DFT results

We ran r2SCAN+rVV10 on tetragonal Be10P2Se7 (P42/nmc) and found that its theoretical density is 3.85 g/cc, its energy above the lowest-energy combination of other phases is 3 meV/atom and its energy of cohesion is 4.19 eV per atom.
When orthorhombic FeSbO4 (Cmmm) is calculated with r2SCAN meta-GGA, the theoretical density is 6.03 g/cc and the energy of cohesion is 4.69 eV per atom. In experiments on FeSbO4 (rutile, P42/mnm), the density is 6 g/cm³ (powder).
We ran G₀W₀@r2SCAN on tetragonal Mg2B24C (P-4n2) and found that its lowest direct r2SCAN+G0W0 bandgap is 3.59 eV and its energy difference between the lowest direct and fundamental quasiparticle gaps (G₀W₀, r²SCAN starting point) is 0.00 eV.
We ran r2SCAN meta-GGA on tetragonal Cs4PdGa5 (I4mm) and found that its formation energy is -0.17 eV per atom.
We ran r2SCAN meta-GGA on LiScAu2 (Fm-3m) and found that its width of the spectral range with hyperbolic behavior is 0.00 eV, its metric chroma (C*) is 6, its CIE 1976 lightness (L*) is 78, its colour coordinate a* is 6, its CIELAB b* is 3 and its lowest plasma energy ħω_p over all polarisations is 6.94 eV.
We ran r2SCAN+rVV10 on trigonal KTlC4 (P-3m1) and found that its net magnetic moment μ is 0.00 μB per atom.
When monoclinic Bi(BF4)F2 (P21) is calculated with r2SCAN+rVV10 (remark: without LO-TO splitting), the highest optical phonon frequency at Γ is 1096 1/cm.
We ran r2SCAN meta-GGA on monoclinic RbC2O2 (C2/m) and found that its ε_elec from r2SCAN is 2.60.
We ran r2SCAN meta-GGA on hexagonal LiAgBi (P63/mmc) and found that its net magnetic moment μ is 0.00 μB per atom.
When orthorhombic Ba2PdTe4 (Immm) is calculated with r2SCAN+rVV10, the lowest plasma energy ħω_p over all polarisations is 0.33 eV, the flat-surface solar absorptance is 65 %, the plasmonic quality factor −ε_1/ε_2 at 633 nm is 0.00 and the reflectivity at 633 nm is 33 %.
We ran r2SCAN meta-GGA on orthorhombic ScIrH3 (Cmcm) and found that its ρ(300 K) is 11.7 μΩ·cm.
When TlCaBr3 (Cmcm) is calculated with r2SCAN+rVV10, the cell volume per atom is 31.7 A^3/atom.
We ran r2SCAN meta-GGA on monoclinic Cu2MgHfSe4 (Pm) (temperature: 600, doping: 20) and found that its inertial (conductivity) effective mass at 600 K with 10²⁰ electrons/cm³ is 0.68 m_0, its N_v*K* for electrons (n = 10²⁰ cm⁻³, T = 600 K) is 4.1, its best-axis power factor S²σ at optimal electron doping at 600 K for a relaxation time of 10 fs is 105.7 μW/(cm K²), its hole conductivity effective mass m*_c (p = 10²⁰ cm⁻³, T = 600 K) is 0.86 m_0, its Fermi surface complexity factor at 600 K for a hole concentration of 10²⁰ cm⁻³ is 1.9 and its maximum p-type power factor along the best axis at 600 K (τ = 10 fs) is 32.3 μW/(cm K²).
We ran r2SCAN meta-GGA on monoclinic SrCaCdO3 (C2/m) and found that its m_e* is 0.35 m_0.
We ran r2SCAN meta-GGA on tetragonal YNiSb2 (P4/nmm) and found that its cell volume per atom is 22.5 A^3/atom.
We ran r2SCAN meta-GGA on Ba5O4(O2) (Cm) and found that its d_h is 29.3 pC/N, its maximum shear piezoelectric coefficient is 53.7 pC/N and its k²_max (thickness-shear mode) is 19.9 %.
When AgNbBr6 (R-3) is calculated with r2SCAN+rVV10, the Br EFG V_zz is 19.98 10²¹ V/m², the asymmetry parameter of the electric field gradient at the bromine site is 0.33, the ν_NQR(⁷⁹Br) is 75.9 MHz and the ⁷⁹Br quadrupolar coupling constant C_Q is 149.2 MHz.
We ran G₀W₀@r2SCAN (with r2SCAN's spin-orbit coupling added) on orthorhombic CaHTeI (Pmn21) and found that its computed G0W0+SOC direct band gap is 4.89 eV and its computed E_g,dir − E_g (G0W0+SOC) is 0.00 eV.
When Ca2(CN2)F2 (P-1) is calculated with HSE06 hybrid DFT, the computed band gap is 5.15 eV.
When Ni3Zn (Pm-3m) is calculated with r2SCAN meta-GGA, the theoretical density is 9.10 g/cc, the energy above the lowest-energy combination of other phases is 22 meV/atom, the energy of cohesion is 3.96 eV per atom and the total DOS at the Fermi energy is 0.62 per eV per atom.
When empressite (AgTe) (gap: HSE06, wavelength: 589, thickness: 30) is calculated with HSE06 (with r2SCAN's spin-orbit coupling added), the computed electronic band gap E_g with SOC included is 0.78 eV and the computed difference between the minimum direct and fundamental band gaps including spin–orbit coupling is 0.01 eV. Experimentally, it has a band gap of 0.73 eV (orthorhombic).
When Ba3SnS4 (R3m) is calculated with r2SCAN meta-GGA, the theoretical density is 4.26 g/cc, the energy above the lowest-energy combination of other phases is 3 meV/atom and the energy of cohesion is 4.61 eV per atom.
When monoclinic MnCl3 (C2/c) is calculated with r2SCAN+rVV10, the computed band gap is 0.00 eV.
We ran r2SCAN meta-GGA on cubic Cd4Al6O12Se (I-43m) and found that its theoretical density is 4.16 g/cc, its energy above the lowest-energy combination of other phases is -11 meV/atom and its energy of cohesion is 5.28 eV per atom.
When rhombohedral RbTaF6 (R-3) is calculated with r2SCAN, of the electrons alone, at long wavelengths, the real part of the refractive index is 1.457 and the linear birefringence is 0.017.
We ran r2SCAN meta-GGA on hexagonal BaMo3Te3 (P63/m) and found that its formation energy is -0.73 eV per atom.
When rhombohedral Zr3Nb6Ge2C7 (R-3m) is calculated with r2SCAN meta-GGA, the formation energy is -0.75 eV per atom.
We ran r2SCAN+rVV10 on rhombohedral Li4CdP2 (R-3m) and found that its lowest optical phonon frequency ω_opt(Γ) is 63 1/cm and its highest Γ-point phonon frequency including LO–TO splitting is 443 1/cm.
We ran r2SCAN meta-GGA on orthorhombic Ti2ZnB2 (Cmmm) and found that its minimum over directions of the r2SCAN phonon-limited resistivity ρ at 300 K is 12.49 μΩ·cm, its ratio of the largest to the smallest principal resistivity calculated with r2SCAN is 1.55, its r2SCAN electron-phonon resistivity at 77 K in the Ziman approximation is 0.97 μΩ·cm, its temperature coefficient of resistivity (TCR) due to electron-phonon scattering at 300 K is 0.47 % per K, its Drude momentum relaxation time at T = 300 K calculated with r²SCAN is 24.5 fs and its Drude plasma frequency calculated with r2SCAN is 3.68 eV.
We ran r2SCAN meta-GGA on rhombohedral SrCa2SnS4 (R-3m) and found that its computed minimum vertical gap between the valence and conduction bands is 2.07 eV.
When tetragonal ZnF2 is calculated with GW (G₀W₀@r2SCAN), the computed band gap is 7.96 eV. When it is measured, the band gap is 7.0 eV.
When monoclinic Ba2TiSiO6 (Cm) is calculated with r2SCAN+rVV10, the net magnetic moment μ is 0.00 μB per atom.